DFT results

(110)-oriented double perovskite barium calcium tungstate surface (Fm-3m), thickness t = 5.9 Å by DFT-HSE06 => IP 5.76 eV